First-principles data

At the r²SCAN level, carbon replacing selenium (C_Se) in MgZn3Se4 in P-43m (an ordered alloy) (remark: the spin is unsure) shows a μ_C in the PAW sphere at defect charge state q = +1 of 0.33 Bohr magnetons, a μ_C in the PAW sphere at defect charge state q = 0 of 0.63 Bohr magnetons and a μ_C in the PAW sphere at defect charge state q = -1 of 0.35 Bohr magnetons.
At the r²SCAN level, carbon replacing selenium (C_Se) in Zn4SeS3 in P-43m (an ordered alloy) (remark: the spin is unsure) shows a μ_C in the PAW sphere at defect charge state q = +3 of 0.40 Bohr magnetons, a μ_C in the PAW sphere at defect charge state q = +2 of 0.53 Bohr magnetons, a μ_C in the PAW sphere at defect charge state q = 0 of 0.63 Bohr magnetons and a μ_C in the PAW sphere at defect charge state q = -1 of 0.32 Bohr magnetons.